{"compound": "W2HfN4", "space_group": "#60", "system": "temperature: 300", "method": "Boltzmann equation in PET-MAD, on a structure that the potential relaxed and DFT didn't", "relative weight of the Wigner coherence term in κ_lat at room temperature (BTE with an ML interatomic potential) [%]": 1.34, "proportion of heat-carrying phonon scattering due to 4-phonon interactions at room temperature (Peierls-Boltzmann equation, machine-learning force field) [%]": 4.3, "MFP below which phonons contribute 50% of κ_lat at room temperature (ML potential, BTE) [nm]": 43.7, "lattice thermal conductivity along the a axis at room temperature from the Boltzmann transport equation with a machine learning interatomic potential [W m⁻¹ K⁻¹]": 6.92, "MLIP-BTE κl ∥ b at room temperature [W m⁻¹ K⁻¹]": 19.74, "c-axis lattice thermal conductivity at room temperature from the Boltzmann transport equation with a machine-learned potential [W m⁻¹ K⁻¹]": 25.57}
{"compound": "USr3O6", "space_group": "#148", "system": "temperature: 300", "method": "Boltzmann equation in PET-OMat, on a structure that the potential relaxed and DFT didn't", "relative weight of the Wigner coherence term in κ_lat at room temperature (BTE with an ML interatomic potential) [%]": 6.33, "proportion of heat-carrying phonon scattering due to 4-phonon interactions at room temperature (Peierls-Boltzmann equation, machine-learning force field) [%]": 3.8, "MFP below which phonons contribute 50% of κ_lat at room temperature (ML potential, BTE) [nm]": 59.4, "lattice thermal conductivity along the a axis at room temperature from the Boltzmann transport equation with a machine learning interatomic potential [W m⁻¹ K⁻¹]": 4.93, "MLIP-BTE κl ∥ b at room temperature [W m⁻¹ K⁻¹]": 4.93, "c-axis lattice thermal conductivity at room temperature from the Boltzmann transport equation with a machine-learned potential [W m⁻¹ K⁻¹]": 4.43}
{"compound": "AlBe6CuSe8", "space_group": "#111", "system": "temperature: 300", "method": "Boltzmann equation in PET-MAD, on a structure that the potential relaxed and DFT didn't", "relative weight of the Wigner coherence term in κ_lat at room temperature (BTE with an ML interatomic potential) [%]": 1.44, "proportion of heat-carrying phonon scattering due to 4-phonon interactions at room temperature (Peierls-Boltzmann equation, machine-learning force field) [%]": 8.9, "MFP below which phonons contribute 50% of κ_lat at room temperature (ML potential, BTE) [nm]": 152.7, "lattice thermal conductivity along the a axis at room temperature from the Boltzmann transport equation with a machine learning interatomic potential [W m⁻¹ K⁻¹]": 17.45, "MLIP-BTE κl ∥ b at room temperature [W m⁻¹ K⁻¹]": 17.45, "c-axis lattice thermal conductivity at room temperature from the Boltzmann transport equation with a machine-learned potential [W m⁻¹ K⁻¹]": 13.32}
{"compound": "BeCu2SiSe4", "space_group": "#82", "system": "temperature: 300", "method": "Boltzmann equation in PET-MAD, on a structure that the potential relaxed and DFT didn't", "relative weight of the Wigner coherence term in κ_lat at room temperature (BTE with an ML interatomic potential) [%]": 1.82, "proportion of heat-carrying phonon scattering due to 4-phonon interactions at room temperature (Peierls-Boltzmann equation, machine-learning force field) [%]": 14.4, "MFP below which phonons contribute 50% of κ_lat at room temperature (ML potential, BTE) [nm]": 117.8, "lattice thermal conductivity along the a axis at room temperature from the Boltzmann transport equation with a machine learning interatomic potential [W m⁻¹ K⁻¹]": 5.76, "MLIP-BTE κl ∥ b at room temperature [W m⁻¹ K⁻¹]": 5.76, "c-axis lattice thermal conductivity at room temperature from the Boltzmann transport equation with a machine-learned potential [W m⁻¹ K⁻¹]": 5.87}